According to PET-OMAD-S+D3(BJ) (machine-learned potential), the neutral titanium self-interstitial in ordered Hf0.75Ti0.25Se2 [P-3m1] (relative to the pure elements, supercell of 36 atoms) has an E_f of -1.53 eV. At the PET-OMat-S (machine-learned potential) level, neutral lithium at an interstitial site in CdGa4Bi4S [Cm] (relative to the pure elements, supercell of 30 atoms) shows an E_f of -0.62 eV. At the DFT-HSE06 level, neutral hydrogen at an interstitial site in Li4NpO5 [I4/m] (relative to the pure elements, supercell of 30 atoms) (remark: doubtful: it includes the strain energy of another functional's geometry) shows an E_f of 0.07 eV. At the DFT-PBEsol level, a neutral Au vacancy in AuCu [Pmma] (32-atom cell, Cu-rich) shows an E_f of 1.23 eV. At the AM05 level, a neutral vacancy on the magnesium sublattice in Mg4RhNi [I422] (relative to the pure elements, supercell of 24 atoms) (remark: doubtful: it includes the strain energy of another functional's geometry) shows an E_f of 2.27 eV. According to optB88-vdW, a neutral vacancy on the cesium sublattice in CsK2Cu3Sb2 [R-3m] (relative to the pure elements, supercell of 32 atoms) (remark: doubtful: it includes the strain energy of another functional's geometry) has an E_f of 2.04 eV. According to rev-vdW-DF2, a neutral vacancy on the titanium sublattice (site 3 of 5) in ordered Hf0.5Ti2.5VN2 [Pm] (relative to the pure elements, supercell of 36 atoms) (remark: doubtful: it includes the strain energy of another functional's geometry) has an E_f of 3.88 eV. According to DFT-PBEsol, a neutral gold-on-nickel antisite (5-fold site) in Ca2AuNi3Ge4 [P-4m2] (relative to the pure elements, supercell of 30 atoms) has an E_f of 0.45 eV.